Ge7S2SeTe4 (R3m, #160) (+0.8% biaxial strain in the (0001) plane) was studied in r2SCAN, where its calculated electronic band gap equals 0.4 eV.

Sn3Br2I4 (P-3m1) (at 2 GPa) was studied in GW (G0W0 from r2SCAN), where its calculated electronic band gap equals 2.4 eV.

Within LMBJ, CF4 (C2/c) is found to have a calculated electronic band gap of 16.6 eV.

hafnium tungstate (P-3m1, #164) was studied in LMBJ, where its calculated electronic band gap equals 5.0 eV.

Within N12, VCu3 (Fm-3m, #225) is found to have a calculated electronic band gap of 0.0 eV.

Cd6S2Se3Te (Pm) (-0.8% uniaxial strain along [001]) was studied in GLLB-SC, where its calculated electronic band gap equals 1.1 eV.

Within DD-RSH-CAM, SrMnWO6 (P312) is found to have a calculated electronic band gap of 4.6 eV.

TiNi2Pt (P4/mmm, #123) (+3% biaxial strain in the (001) plane, other dimensions held) was studied in N12, where its calculated electronic band gap equals 0.0 eV.

Within HSE06@PBE, Li14P2N6O3 (P-3, #147) (+2.4% biaxial strain in the (0001) plane, other dimensions held) is found to have a calculated electronic band gap of 4.8 eV.

Mn4NiC2As (P-6m2, #187) (+1.6% biaxial strain in the (11-20) plane) was studied in HISS, where its calculated electronic band gap equals 0.0 eV.

mercuric cyanamide (R-3m, #166) was studied in B3PW91, where its calculated electronic band gap equals 2.1 eV.

Within rVV10, C18H8N4O2 (C2/m) is found to have a calculated electronic band gap of 1.4 eV.

Ba2UCdO6 (Fm-3m, #225) was studied in SCAN+rVV10, where its calculated electronic band gap equals 2.2 eV.

Ca2PdAu3In2 (P3m1, #156) (+1% biaxial strain in the (0001) plane) was studied in HSE06, where its calculated electronic band gap equals 0.0 eV.

Within r2SCAN, kesterite Cu2ZnGeTe4 (at 4.5 GPa) (remark: doubtful: the gap is so narrow that the bands may be crossed or inverted) is found to have a calculated electronic band gap of 0.1 eV.

Within DD-RSH-CAM, S (C2/c) (+3% shear strain between [010] and [001]) is found to have a calculated electronic band gap of 3.4 eV. Experimentally, unstrained S (orthorhombic, Fddd) has a band gap of 2.6 eV.

C12H12Br4CuN2 (P-1) was studied in PBEsol+D3(BJ) (remark: doubtful: a missing or small moment may come from starting with too little spin, or none), where its calculated electronic band gap equals 0.0 eV.

Within TPSSh, Pb5H10N2Te2 (C2/c, #15) (at 6 GPa) is found to have a calculated electronic band gap of 1.4 eV.

Within r2SCAN, Mg5Zn3 (Cmmm, #65) (on the lattice of Mg5Au3) is found to have a calculated electronic band gap of 0.0 eV.

WPt7 (Fm-3m, #225) was studied in HSE06, where its calculated electronic band gap equals 0.0 eV.

NbW2S2Se4 (P3m1) was studied in HSE06+D3(BJ), where its calculated electronic band gap equals 0.0 eV.

Within HISS, TiRhCoPb (F-43m) (remark: not the ground state) is found to have a calculated electronic band gap of 0.0 eV.

ZrTaMo4 (Cmmm, #65) (+2.4% shear strain between [010] and [001]) was studied in PBEsol, where its calculated electronic band gap equals 0.0 eV.

Ag2In2STe3 (C2, #5) (at 3 GPa) was studied in HSE06, where its calculated electronic band gap equals 1.2 eV.